transition-state theory on rev-vdW-DF2//r²SCAN+rVV10 predicts that the reaction AsH3(g) → AsH2* + H* (dissociative adsorption) at the two atoms of one dimer (bare Si and bare Si) on biaxially strained (+1.5%) clean Si(001)-(2×1) (2.44 nm² cell) (remark: r2SCAN+rVV10 missed its lab check on barriers) has a log k (base 10, s⁻¹) referenced to the adsorbed state, T = 800 °C of 10.5 and a log k (base 10, s⁻¹) referenced to the adsorbed state, T = 1000 °C of 10.9.
transition-state theory on rev-vdW-DF2//r²SCAN+rVV10 gives the etch step (*O)2SiF2 + HF(g) + HF(g) → (*O)SiF3 + *OH + HF(g) (HF breaking the Si-O back bond, with a second HF as the proton's relay; once the site has reacted with 1 HF) on non-crystalline SiO₂ with free OH at an areal density of 1.4 nm⁻² (at the Si that starts bonded to F at 1.58, F at 1.58, O at 1.59 and O at 1.60 Å, whose 1.60 Å bond breaks, 1.45 nm² cell) (remark: r2SCAN+rVV10 missed its lab check on barriers; a lower adsorbed state, with the proton already passed, may exist; one patch of a glass that a learned potential made; one site of one small amorphous model; the surface is metastable, as it has a lower form) a decadic logarithm of the barrier-crossing rate constant in s⁻¹ from the adsorbed state at 25 °C of 3.2, a decadic logarithm of the barrier-crossing rate constant in s⁻¹ from the adsorbed state at 250 °C of 6.7 and a decadic logarithm of the barrier-crossing rate constant in s⁻¹ from the adsorbed state at 600 °C of 8.6.
transition-state theory on rev-vdW-DF2//r²SCAN+rVV10 gives the etch step (*Ge)(*GeH)(*Si)SiH + HF(g) + HF(g) → (*Ge)(*GeH)(*Si)SiF + HF(g) + H2(g) (HF replacing H, with a second HF as the proton's relay) on Si0.5Ge0.5(100)-(2×1), with one H on each dimer atom (at a site where one Si atom starts bonded to H at 1.49, Si at 2.36, Ge at 2.40, Ge at 2.45 Å, 1.22 nm² cell) (remark: r2SCAN+rVV10 missed its lab check on barriers; one random arrangement of the alloy) a common logarithm of the elementary-step rate constant in s⁻¹ at 25 °C, referenced to the adsorbed state of -3.4, a common logarithm of the elementary-step rate constant in s⁻¹ at 250 °C, referenced to the adsorbed state of 2.9 and a common logarithm of the elementary-step rate constant in s⁻¹ at 600 °C, referenced to the adsorbed state of 6.2.